DFT results

At the DFT (LDA) level, a neutral S self-interstitial in Bi₃Te₂S [P3̄m1] (relative to the pure elements, supercell of 36 atoms) (remark: doubtful: it includes the strain energy of another functional's geometry) shows an E_form of 0.8 eV.
According to DFT (PBE), a neutral N vacancy (next to 3 Sc and 3 Y) in YScAlN₃ (yttrium scandium aluminum nitride) [P3m1] (relative to the pure elements, supercell of 24 atoms) has an E_form of 3.9 eV.
At the DFT (r2SCAN) level, a neutral Se vacancy in Pb₂SSe [R3̄m] (relative to the pure elements, supercell of 28 atoms) (remark: doubtful: it includes the strain energy of another functional's geometry) shows an E_form of 2.7 eV.
At the optB88-vdW level, a neutral Na vacancy (next to 1 As, 4 Na, 4 P and 4 Re) in Na₂Re₂AsP [P4mm] ((001) biaxial strain ε = +3%, 24-atom cell, relative to the pure elements) (remark: doubtful: it includes the strain energy of another functional's geometry) shows an E_form of 1.1 eV.
According to r²SCAN+D3(BJ), neutral antisite Pt on the Se sublattice in SnPtS₂Se₂ [P2/m] (relative to the pure elements, supercell of 24 atoms) has an E_form of 1.6 eV.
At the DFT (PBE) level, a neutral N vacancy (next to 1 P) in TiPN₃ [Amm2] (relative to the pure elements, supercell of 30 atoms) (remark: doubtful: it includes the strain energy of another functional's geometry) shows an E_form of 1.6 eV.
According to SevenNet-l3i5 (machine-learned potential), a neutral N interstitial in rock-salt LaSe [Fm-3m] (32-atom cell, La-rich) has an E_form of -0.7 eV.
At the DFT (PBE) level, a neutral Ge vacancy in GeC [P-6m2] (36-atom cell, Ge-rich) (remark: doubtful: it includes the strain energy of another functional's geometry) shows an E_form of 2.6 eV.